Calculated properties

Q: What does r2SCAN+rVV10 give for rhombohedral ZnAlSbTe in R3m, no. 160?
A: The κ_lat along the a axis at 300 K from the phonon Boltzmann equation in r2SCAN is 16.85 W/m·K, the lattice thermal conductivity along the b axis at 300 K (BTE, r2SCAN) is 16.85 W/m·K, the lattice contribution to the c-axis thermal conductivity at 300 K from Boltzmann transport theory at the r2SCAN level is 15.06 W/m·K, the phonon mean free path at 50% cumulative lattice thermal conductivity at 300 K (BTE, r2SCAN) is 93.9 nm, the κL (avg., isotopically pure, 300 K, r2SCAN-BTE) is 16.84 W/m·K and the four-phonon scattering fraction for heat-carrying modes at 300 K from the Boltzmann transport equation with r2SCAN is 15.7 %.

Q: What does r2SCAN+rVV10 give for orthorhombic La3InTe6 in Cmc2_1, no. 36?
A: The κ_lat along the a axis at 300 K from the phonon Boltzmann equation in r2SCAN is 1.62 W/m·K, the lattice thermal conductivity along the b axis at 300 K (BTE, r2SCAN) is 1.36 W/m·K, the lattice contribution to the c-axis thermal conductivity at 300 K from Boltzmann transport theory at the r2SCAN level is 1.51 W/m·K, the phonon mean free path at 50% cumulative lattice thermal conductivity at 300 K (BTE, r2SCAN) is 64.5 nm, the κL (avg., isotopically pure, 300 K, r2SCAN-BTE) is 1.51 W/m·K and the four-phonon scattering fraction for heat-carrying modes at 300 K from the Boltzmann transport equation with r2SCAN is 5.6 %.

Q: What does r²SCAN give for tetragonal CuCd2GaSe4 in I-42m, no. 121?
A: The κ_lat along the a axis at 300 K from the phonon Boltzmann equation in r2SCAN is 3.81 W/m·K, the lattice thermal conductivity along the b axis at 300 K (BTE, r2SCAN) is 3.81 W/m·K, the lattice contribution to the c-axis thermal conductivity at 300 K from Boltzmann transport theory at the r2SCAN level is 3.57 W/m·K, the phonon mean free path at 50% cumulative lattice thermal conductivity at 300 K (BTE, r2SCAN) is 110.1 nm, the κL (avg., isotopically pure, 300 K, r2SCAN-BTE) is 3.76 W/m·K and the four-phonon scattering fraction for heat-carrying modes at 300 K from the Boltzmann transport equation with r2SCAN is 17.7 %.

Q: What does r2SCAN+rVV10 give for tetragonal Ga2SiTe in I-42d, no. 122?
A: The κ_lat along the a axis at 300 K from the phonon Boltzmann equation in r2SCAN is 12.77 W/m·K, the lattice thermal conductivity along the b axis at 300 K (BTE, r2SCAN) is 12.77 W/m·K, the lattice contribution to the c-axis thermal conductivity at 300 K from Boltzmann transport theory at the r2SCAN level is 11.11 W/m·K, the phonon mean free path at 50% cumulative lattice thermal conductivity at 300 K (BTE, r2SCAN) is 164.7 nm, the κL (avg., isotopically pure, 300 K, r2SCAN-BTE) is 12.61 W/m·K and the four-phonon scattering fraction for heat-carrying modes at 300 K from the Boltzmann transport equation with r2SCAN is 10.2 %.

Task: estimate the r²SCAN result for tetragonal AgHg2AlS4 in I-4, no. 82.
Answer: κ_lat along the a axis at 300 K from the phonon Boltzmann equation in r2SCAN 0.48 W/m·K, lattice thermal conductivity along the b axis at 300 K (BTE, r2SCAN) 0.48 W/m·K, lattice contribution to the c-axis thermal conductivity at 300 K from Boltzmann transport theory at the r2SCAN level 0.41 W/m·K, phonon mean free path at 50% cumulative lattice thermal conductivity at 300 K (BTE, r2SCAN) 8.3 nm, κL (avg., isotopically pure, 300 K, r2SCAN-BTE) 0.46 W/m·K and four-phonon scattering fraction for heat-carrying modes at 300 K from the Boltzmann transport equation with r2SCAN 36.8 %

Q: What does r²SCAN give for In7GaO12 in C2/c?
A: The κ_lat along the a axis at 300 K from the phonon Boltzmann equation in r2SCAN is 8.75 W/m·K, the lattice thermal conductivity along the b axis at 300 K (BTE, r2SCAN) is 9.05 W/m·K, the lattice contribution to the c-axis thermal conductivity at 300 K from Boltzmann transport theory at the r2SCAN level is 9.07 W/m·K, the phonon mean free path at 50% cumulative lattice thermal conductivity at 300 K (BTE, r2SCAN) is 95.3 nm, the κL (avg., isotopically pure, 300 K, r2SCAN-BTE) is 9.15 W/m·K and the four-phonon scattering fraction for heat-carrying modes at 300 K from the Boltzmann transport equation with r2SCAN is 2.8 %.

Task: estimate the r²SCAN result for tetragonal MgBeTe2 in I-42d, no. 122.
Answer: κ_lat along the a axis at 300 K from the phonon Boltzmann equation in r2SCAN 16.69 W/m·K, lattice thermal conductivity along the b axis at 300 K (BTE, r2SCAN) 16.69 W/m·K, lattice contribution to the c-axis thermal conductivity at 300 K from Boltzmann transport theory at the r2SCAN level 14.56 W/m·K, phonon mean free path at 50% cumulative lattice thermal conductivity at 300 K (BTE, r2SCAN) 97.8 nm, κL (avg., isotopically pure, 300 K, r2SCAN-BTE) 18.42 W/m·K and four-phonon scattering fraction for heat-carrying modes at 300 K from the Boltzmann transport equation with r2SCAN 13.8 %

Q: What does r²SCAN give for PrVO4 in I41/amd?
A: The κ_lat along the a axis at 300 K from the phonon Boltzmann equation in r2SCAN is 8.35 W/m·K, the lattice thermal conductivity along the b axis at 300 K (BTE, r2SCAN) is 8.35 W/m·K, the lattice contribution to the c-axis thermal conductivity at 300 K from Boltzmann transport theory at the r2SCAN level is 11.17 W/m·K, the phonon mean free path at 50% cumulative lattice thermal conductivity at 300 K (BTE, r2SCAN) is 44.0 nm, the κL (avg., isotopically pure, 300 K, r2SCAN-BTE) is 9.30 W/m·K and the four-phonon scattering fraction for heat-carrying modes at 300 K from the Boltzmann transport equation with r2SCAN is 7.7 %.

Q: What does r²SCAN give for tetragonal TiSn2O6 in P4_2/mnm, no. 136?
A: The κ_lat along the a axis at 300 K from the phonon Boltzmann equation in r2SCAN is 17.65 W/m·K, the lattice thermal conductivity along the b axis at 300 K (BTE, r2SCAN) is 17.65 W/m·K, the lattice contribution to the c-axis thermal conductivity at 300 K from Boltzmann transport theory at the r2SCAN level is 21.08 W/m·K, the phonon mean free path at 50% cumulative lattice thermal conductivity at 300 K (BTE, r2SCAN) is 63.0 nm, the κL (avg., isotopically pure, 300 K, r2SCAN-BTE) is 19.26 W/m·K and the four-phonon scattering fraction for heat-carrying modes at 300 K from the Boltzmann transport equation with r2SCAN is 3.5 %.

Q: What does r²SCAN give for CuMg2AlSe4 in I-42m?
A: The κ_lat along the a axis at 300 K from the phonon Boltzmann equation in r2SCAN is 5.45 W/m·K, the lattice thermal conductivity along the b axis at 300 K (BTE, r2SCAN) is 5.45 W/m·K, the lattice contribution to the c-axis thermal conductivity at 300 K from Boltzmann transport theory at the r2SCAN level is 5.65 W/m·K, the phonon mean free path at 50% cumulative lattice thermal conductivity at 300 K (BTE, r2SCAN) is 96.6 nm, the κL (avg., isotopically pure, 300 K, r2SCAN-BTE) is 5.61 W/m·K and the four-phonon scattering fraction for heat-carrying modes at 300 K from the Boltzmann transport equation with r2SCAN is 16.6 %.

Task: estimate the r²SCAN result for BaTi2O5 in C2.
Answer: κ_lat along the a axis at 300 K from the phonon Boltzmann equation in r2SCAN 2.68 W/m·K, lattice thermal conductivity along the b axis at 300 K (BTE, r2SCAN) 2.93 W/m·K, lattice contribution to the c-axis thermal conductivity at 300 K from Boltzmann transport theory at the r2SCAN level 2.44 W/m·K, phonon mean free path at 50% cumulative lattice thermal conductivity at 300 K (BTE, r2SCAN) 27.5 nm, κL (avg., isotopically pure, 300 K, r2SCAN-BTE) 2.66 W/m·K and four-phonon scattering fraction for heat-carrying modes at 300 K from the Boltzmann transport equation with r2SCAN 10.5 %
When it is measured, the thermal conductivity is 0.0302 W/(cm K) (328.3 K).

Q: What does r2SCAN+rVV10 give for monoclinic NbSe2I2 in C2/m, no. 12?
A: The κ_lat along the a axis at 300 K from the phonon Boltzmann equation in r2SCAN is 3.08 W/m·K, the lattice thermal conductivity along the b axis at 300 K (BTE, r2SCAN) is 4.11 W/m·K, the lattice contribution to the c-axis thermal conductivity at 300 K from Boltzmann transport theory at the r2SCAN level is 0.95 W/m·K, the phonon mean free path at 50% cumulative lattice thermal conductivity at 300 K (BTE, r2SCAN) is 44.0 nm, the κL (avg., isotopically pure, 300 K, r2SCAN-BTE) is 2.64 W/m·K and the four-phonon scattering fraction for heat-carrying modes at 300 K from the Boltzmann transport equation with r2SCAN is 6.5 %.

Q: What does r²SCAN give for orthorhombic strontium thioaluminate in Cccm, no. 66?
A: The κ_lat along the a axis at 300 K from the phonon Boltzmann equation in r2SCAN is 8.28 W/m·K, the lattice thermal conductivity along the b axis at 300 K (BTE, r2SCAN) is 2.38 W/m·K, the lattice contribution to the c-axis thermal conductivity at 300 K from Boltzmann transport theory at the r2SCAN level is 2.29 W/m·K, the phonon mean free path at 50% cumulative lattice thermal conductivity at 300 K (BTE, r2SCAN) is 14.9 nm, the κL (avg., isotopically pure, 300 K, r2SCAN-BTE) is 4.35 W/m·K and the four-phonon scattering fraction for heat-carrying modes at 300 K from the Boltzmann transport equation with r2SCAN is 9.0 %.

Task: estimate the r²SCAN result for orthorhombic LiCaN in Pnma, no. 62.
Answer: κ_lat along the a axis at 300 K from the phonon Boltzmann equation in r2SCAN 8.24 W/m·K, lattice thermal conductivity along the b axis at 300 K (BTE, r2SCAN) 11.89 W/m·K, lattice contribution to the c-axis thermal conductivity at 300 K from Boltzmann transport theory at the r2SCAN level 6.91 W/m·K, phonon mean free path at 50% cumulative lattice thermal conductivity at 300 K (BTE, r2SCAN) 24.2 nm, κL (avg., isotopically pure, 300 K, r2SCAN-BTE) 9.17 W/m·K and four-phonon scattering fraction for heat-carrying modes at 300 K from the Boltzmann transport equation with r2SCAN 3.6 %

Task: estimate the r²SCAN result for rock-salt barium telluride in Fm-3m, no. 225.
Answer: κ_lat along the a axis at 300 K from the phonon Boltzmann equation in r2SCAN 8.32 W/m·K, lattice thermal conductivity along the b axis at 300 K (BTE, r2SCAN) 8.32 W/m·K, lattice contribution to the c-axis thermal conductivity at 300 K from Boltzmann transport theory at the r2SCAN level 8.32 W/m·K, phonon mean free path at 50% cumulative lattice thermal conductivity at 300 K (BTE, r2SCAN) 38.0 nm, κL (avg., isotopically pure, 300 K, r2SCAN-BTE) 8.54 W/m·K and four-phonon scattering fraction for heat-carrying modes at 300 K from the Boltzmann transport equation with r2SCAN 21.9 %

Q: What does r²SCAN give for orthorhombic Hf3MoN6 in Cmc2_1, no. 36?
A: The κ_lat along the a axis at 300 K from the phonon Boltzmann equation in r2SCAN is 6.79 W/m·K, the lattice thermal conductivity along the b axis at 300 K (BTE, r2SCAN) is 4.35 W/m·K, the lattice contribution to the c-axis thermal conductivity at 300 K from Boltzmann transport theory at the r2SCAN level is 7.32 W/m·K, the phonon mean free path at 50% cumulative lattice thermal conductivity at 300 K (BTE, r2SCAN) is 46.0 nm, the κL (avg., isotopically pure, 300 K, r2SCAN-BTE) is 6.18 W/m·K and the four-phonon scattering fraction for heat-carrying modes at 300 K from the Boltzmann transport equation with r2SCAN is 4.5 %.

Q: What does r2SCAN+rVV10 give for monoclinic Cd4SiSe6 in Cc, no. 9?
A: The κ_lat along the a axis at 300 K from the phonon Boltzmann equation in r2SCAN is 0.97 W/m·K, the lattice thermal conductivity along the b axis at 300 K (BTE, r2SCAN) is 0.83 W/m·K, the lattice contribution to the c-axis thermal conductivity at 300 K from Boltzmann transport theory at the r2SCAN level is 1.06 W/m·K, the phonon mean free path at 50% cumulative lattice thermal conductivity at 300 K (BTE, r2SCAN) is 71.4 nm, the κL (avg., isotopically pure, 300 K, r2SCAN-BTE) is 0.97 W/m·K and the four-phonon scattering fraction for heat-carrying modes at 300 K from the Boltzmann transport equation with r2SCAN is 23.0 %.

Q: What does r²SCAN give for triclinic AgCoF6 in P-1, no. 2 (remark: without scattering by spins)?
A: The κ_lat along the a axis at 300 K from the phonon Boltzmann equation in r2SCAN is 4.02 W/m·K, the lattice thermal conductivity along the b axis at 300 K (BTE, r2SCAN) is 2.67 W/m·K, the lattice contribution to the c-axis thermal conductivity at 300 K from Boltzmann transport theory at the r2SCAN level is 5.64 W/m·K, the κL (avg., isotopically pure, 300 K, r2SCAN-BTE) is 3.73 W/m·K and the maximum directional lattice thermal conductivity at 300 K from the Boltzmann transport equation with r2SCAN is 5.68 W/m·K.

Task: estimate the r²SCAN result for tetragonal MgGa2SnN4 in I-42m, no. 121.
Answer: κ_lat along the a axis at 300 K from the phonon Boltzmann equation in r2SCAN 67.44 W/m·K, lattice thermal conductivity along the b axis at 300 K (BTE, r2SCAN) 67.44 W/m·K, lattice contribution to the c-axis thermal conductivity at 300 K from Boltzmann transport theory at the r2SCAN level 69.81 W/m·K, phonon mean free path at 50% cumulative lattice thermal conductivity at 300 K (BTE, r2SCAN) 321.1 nm, κL (avg., isotopically pure, 300 K, r2SCAN-BTE) 75.74 W/m·K and four-phonon scattering fraction for heat-carrying modes at 300 K from the Boltzmann transport equation with r2SCAN 2.6 %

Q: What does r2SCAN+rVV10 give for monoclinic LiCrBr4 in P2/m, no. 10 (remark: without scattering by spins)?
A: The κ_lat along the a axis at 300 K from the phonon Boltzmann equation in r2SCAN is 0.69 W/m·K, the lattice thermal conductivity along the b axis at 300 K (BTE, r2SCAN) is 5.48 W/m·K, the lattice contribution to the c-axis thermal conductivity at 300 K from Boltzmann transport theory at the r2SCAN level is 2.07 W/m·K, the κL (avg., isotopically pure, 300 K, r2SCAN-BTE) is 2.78 W/m·K and the maximum directional lattice thermal conductivity at 300 K from the Boltzmann transport equation with r2SCAN is 5.48 W/m·K.

Task: estimate the r2SCAN+rVV10 result for tetragonal Al2GeTe in I-42d, no. 122.
Answer: κ_lat along the a axis at 300 K from the phonon Boltzmann equation in r2SCAN 23.39 W/m·K, lattice thermal conductivity along the b axis at 300 K (BTE, r2SCAN) 23.39 W/m·K, lattice contribution to the c-axis thermal conductivity at 300 K from Boltzmann transport theory at the r2SCAN level 21.54 W/m·K, phonon mean free path at 50% cumulative lattice thermal conductivity at 300 K (BTE, r2SCAN) 357.1 nm, κL (avg., isotopically pure, 300 K, r2SCAN-BTE) 24.02 W/m·K and four-phonon scattering fraction for heat-carrying modes at 300 K from the Boltzmann transport equation with r2SCAN 9.3 %

Task: estimate the r²SCAN result for InGeO3 in P-31m.
Answer: κ_lat along the a axis at 300 K from the phonon Boltzmann equation in r2SCAN 23.51 W/m·K, lattice thermal conductivity along the b axis at 300 K (BTE, r2SCAN) 23.51 W/m·K, lattice contribution to the c-axis thermal conductivity at 300 K from Boltzmann transport theory at the r2SCAN level 12.70 W/m·K, phonon mean free path at 50% cumulative lattice thermal conductivity at 300 K (BTE, r2SCAN) 227.4 nm, κL (avg., isotopically pure, 300 K, r2SCAN-BTE) 20.09 W/m·K and four-phonon scattering fraction for heat-carrying modes at 300 K from the Boltzmann transport equation with r2SCAN 3.6 %

Q: What does r2SCAN+rVV10 give for rhombohedral CdZnSeS in R3m, no. 160?
A: The κ_lat along the a axis at 300 K from the phonon Boltzmann equation in r2SCAN is 10.07 W/m·K, the lattice thermal conductivity along the b axis at 300 K (BTE, r2SCAN) is 10.07 W/m·K, the lattice contribution to the c-axis thermal conductivity at 300 K from Boltzmann transport theory at the r2SCAN level is 8.99 W/m·K, the phonon mean free path at 50% cumulative lattice thermal conductivity at 300 K (BTE, r2SCAN) is 92.3 nm, the κL (avg., isotopically pure, 300 K, r2SCAN-BTE) is 10.09 W/m·K and the four-phonon scattering fraction for heat-carrying modes at 300 K from the Boltzmann transport equation with r2SCAN is 22.4 %.

Q: What does r2SCAN+rVV10 give for tetragonal Al2PbTe in I-42d, no. 122?
A: The κ_lat along the a axis at 300 K from the phonon Boltzmann equation in r2SCAN is 8.40 W/m·K, the lattice thermal conductivity along the b axis at 300 K (BTE, r2SCAN) is 8.40 W/m·K, the lattice contribution to the c-axis thermal conductivity at 300 K from Boltzmann transport theory at the r2SCAN level is 7.01 W/m·K, the phonon mean free path at 50% cumulative lattice thermal conductivity at 300 K (BTE, r2SCAN) is 223.7 nm, the κL (avg., isotopically pure, 300 K, r2SCAN-BTE) is 8.03 W/m·K and the four-phonon scattering fraction for heat-carrying modes at 300 K from the Boltzmann transport equation with r2SCAN is 14.0 %.

Q: What does r²SCAN give for PbGeTeO6 in P312?
A: The κ_lat along the a axis at 300 K from the phonon Boltzmann equation in r2SCAN is 6.80 W/m·K, the lattice thermal conductivity along the b axis at 300 K (BTE, r2SCAN) is 6.80 W/m·K, the lattice contribution to the c-axis thermal conductivity at 300 K from Boltzmann transport theory at the r2SCAN level is 2.40 W/m·K, the phonon mean free path at 50% cumulative lattice thermal conductivity at 300 K (BTE, r2SCAN) is 11.2 nm, the κL (avg., isotopically pure, 300 K, r2SCAN-BTE) is 5.42 W/m·K and the four-phonon scattering fraction for heat-carrying modes at 300 K from the Boltzmann transport equation with r2SCAN is 11.2 %.

Task: estimate the r²SCAN result for MgCuSb in Pnma (remark: without scattering by electrons; metallic, and in good metals electrons carry most of the heat; the lattice part leaves out scattering by electrons, so may be too high).
Answer: κ_lat along the a axis at 300 K from the phonon Boltzmann equation in r2SCAN 0.68 W/m·K, lattice thermal conductivity along the b axis at 300 K (BTE, r2SCAN) 0.80 W/m·K, lattice contribution to the c-axis thermal conductivity at 300 K from Boltzmann transport theory at the r2SCAN level 0.73 W/m·K, κL (avg., isotopically pure, 300 K, r2SCAN-BTE) 0.74 W/m·K and maximum directional lattice thermal conductivity at 300 K from the Boltzmann transport equation with r2SCAN 0.80 W/m·K

Q: What does r²SCAN give for monoclinic Ca2NdTaO6 in Pc, no. 7?
A: The κ_lat along the a axis at 300 K from the phonon Boltzmann equation in r2SCAN is 1.81 W/m·K, the lattice thermal conductivity along the b axis at 300 K (BTE, r2SCAN) is 1.71 W/m·K, the lattice contribution to the c-axis thermal conductivity at 300 K from Boltzmann transport theory at the r2SCAN level is 1.80 W/m·K, the phonon mean free path at 50% cumulative lattice thermal conductivity at 300 K (BTE, r2SCAN) is 20.2 nm, the κL (avg., isotopically pure, 300 K, r2SCAN-BTE) is 1.79 W/m·K and the four-phonon scattering fraction for heat-carrying modes at 300 K from the Boltzmann transport equation with r2SCAN is 23.3 %.

Task: estimate the r²SCAN result for trigonal Ag2CrO2 in P-3m1, no. 164 (remark: without scattering by electrons or spins; metallic, and in good metals electrons carry most of the heat; the lattice part leaves out scattering by electrons, so may be too high).
Answer: κ_lat along the a axis at 300 K from the phonon Boltzmann equation in r2SCAN 18.74 W/m·K, lattice thermal conductivity along the b axis at 300 K (BTE, r2SCAN) 18.74 W/m·K, lattice contribution to the c-axis thermal conductivity at 300 K from Boltzmann transport theory at the r2SCAN level 3.80 W/m·K, κL (avg., isotopically pure, 300 K, r2SCAN-BTE) 13.91 W/m·K and maximum directional lattice thermal conductivity at 300 K from the Boltzmann transport equation with r2SCAN 18.74 W/m·K

Q: What does r2SCAN+rVV10 give for RbGe3As3 in Pnma?
A: The κ_lat along the a axis at 300 K from the phonon Boltzmann equation in r2SCAN is 1.20 W/m·K, the lattice thermal conductivity along the b axis at 300 K (BTE, r2SCAN) is 5.69 W/m·K, the lattice contribution to the c-axis thermal conductivity at 300 K from Boltzmann transport theory at the r2SCAN level is 0.43 W/m·K, the phonon mean free path at 50% cumulative lattice thermal conductivity at 300 K (BTE, r2SCAN) is 17.6 nm, the κL (avg., isotopically pure, 300 K, r2SCAN-BTE) is 2.55 W/m·K and the four-phonon scattering fraction for heat-carrying modes at 300 K from the Boltzmann transport equation with r2SCAN is 11.0 %.

Q: What does r2SCAN+rVV10 give for tetragonal silver gallium telluride in I-42d, no. 122?
A: The κ_lat along the a axis at 300 K from the phonon Boltzmann equation in r2SCAN is 1.58 W/m·K, the lattice thermal conductivity along the b axis at 300 K (BTE, r2SCAN) is 1.58 W/m·K, the lattice contribution to the c-axis thermal conductivity at 300 K from Boltzmann transport theory at the r2SCAN level is 1.50 W/m·K, the phonon mean free path at 50% cumulative lattice thermal conductivity at 300 K (BTE, r2SCAN) is 42.7 nm, the κL (avg., isotopically pure, 300 K, r2SCAN-BTE) is 1.56 W/m·K and the four-phonon scattering fraction for heat-carrying modes at 300 K from the Boltzmann transport equation with r2SCAN is 27.2 %.
Measurements on it find a thermal conductivity of 1 W/(m K) (chalcopyrite, 300 K).

Q: What does r²SCAN give for langasite-type SNGS?
A: The κ_lat along the a axis at 300 K from the phonon Boltzmann equation in r2SCAN is 1.59 W/m·K, the lattice thermal conductivity along the b axis at 300 K (BTE, r2SCAN) is 1.59 W/m·K, the lattice contribution to the c-axis thermal conductivity at 300 K from Boltzmann transport theory at the r2SCAN level is 2.51 W/m·K, the phonon mean free path at 50% cumulative lattice thermal conductivity at 300 K (BTE, r2SCAN) is 13.6 nm, the κL (avg., isotopically pure, 300 K, r2SCAN-BTE) is 1.91 W/m·K and the four-phonon scattering fraction for heat-carrying modes at 300 K from the Boltzmann transport equation with r2SCAN is 13.8 %.

Q: What does r²SCAN give for CaMg14ZnO16 in I4/mmm?
A: The κ_lat along the a axis at 300 K from the phonon Boltzmann equation in r2SCAN is 17.11 W/m·K, the lattice thermal conductivity along the b axis at 300 K (BTE, r2SCAN) is 17.11 W/m·K, the lattice contribution to the c-axis thermal conductivity at 300 K from Boltzmann transport theory at the r2SCAN level is 17.29 W/m·K, the phonon mean free path at 50% cumulative lattice thermal conductivity at 300 K (BTE, r2SCAN) is 136.8 nm, the κL (avg., isotopically pure, 300 K, r2SCAN-BTE) is 17.66 W/m·K and the four-phonon scattering fraction for heat-carrying modes at 300 K from the Boltzmann transport equation with r2SCAN is 6.8 %.